With r2SCAN+rVV10, we obtain for a TiMgAg$_{2}$Se$_{4}$(001) slab (space group I$\bar{4}$) (top layer half a plane of AgMg, then 2 Se, from the bulk band edges) an ionization potential of 6.55 eV.
Calculations on a C$_{18}$H$_{10}$CuN$_{4}$O$_{4}$(01$\bar{2}$) slab (space group P$\bar{1}$) (top layer H (out of OH$_{2}$), then H, C, OH (out of OH$_{2}$) and NH, from the bulk band edges) with HSE yield an ionization potential of 7.12 eV.
Calculations on a WBi$_{6}$O$_{12}$(14$\bar{5}$0) slab (space group R$\bar{3}$) (top layer 2 Bi (out of Bi$_{6}$WO$_{4}$), then 2 O, 2 O, Bi$_{4}$WO$_{4}$ (out of Bi$_{6}$WO$_{4}$) and 2 O, from the bulk band edges) with HSE yield an ionization potential of 5.21 eV.
With r2SCAN+rVV10, we obtain for an In$_{2}$GeSe(001) slab (space group I$\bar{4}$2d) (top layer half a plane of In, then GeSe, from the bulk band edges) an ionization potential of 4.75 eV.
Calculations on a Rh$_{2}$BaGe$_{4}$S$_{6}$(001) slab (space group Pbca) (top layer GeS, then Ge, from the bulk band edges) with HSE yield an ionization potential of 5.60 eV.
With HSE, we obtain for a TaAgF$_{6}$(001) slab (space group P4$_{2}$/mcm) (top layer half a plane of Ag, then 2 F, from the bulk band edges) an ionization potential of 8.52 eV.
With HSE, we obtain for an Y$_{13}$Gd$_{3}$O$_{24}$(21$\bar{1}$) slab (space group C2) (top layer 3 O, then 3 O, 3 O, 3 O and GdY$_{5}$, from the bulk band edges) an ionization potential of 6.77 eV.
With HSE, we obtain for the (110) surface of Ho2ZnS4 (space group Pnma) (ending in 2 S over ZnS2, from the bulk band edges) (remark: 4f levels left out) an ionization potential of 7.08 eV.
Calculations on a Rb$_{3}$AsO$_{4}$(011) slab (space group Pnma) (top layer Rb, then RbO, from the bulk band edges) with r²SCAN yield an ionization potential of 4.51 eV.
Calculations on the (101) surface of Sr2Sn (space group Pnma) (ending in Sr over Sn, from the bulk band edges) with r²SCAN yield an ionization potential of 3.05 eV.
Calculations on the (01-12) surface of LaSb5O12 (space group R-3m) (ending in SbO3 over O, from the bulk band edges) with HSE yield an ionization potential of 7.62 eV.
Calculations on a MoZnMg$_{2}$N$_{4}$(112) slab (space group I$\bar{4}$2m) (top layer N, then Mg$_{2}$ZnMo, from the bulk band edges) with HSE yield an ionization potential of 7.19 eV.
Calculations on the (10-10) surface of hexagonal WSi2 (space group P6222) (ending in half a plane of W over 2 Si, from the bulk band edges) with r²SCAN yield an ionization potential of 3.94 eV.
Calculations on a Bi$_{3}$SbTe$_{6}$(0001) slab (space group R$\bar{3}$m) (top layer 4 Te, then Bi$_{3}$Sb, from the bulk band edges) with r2SCAN+rVV10 yield an ionization potential of 5.03 eV.
With r²SCAN, we obtain for the (01-12) surface of LaRhF6 (space group R-3) (ending in F over 2 F, from the bulk band edges) an ionization potential of 6.47 eV.
With r²SCAN, we obtain for a CrMgO$_{4}$(011) slab (space group Cmcm) (top layer 4 O, then Cr, from the bulk band edges) an ionization potential of 8.45 eV.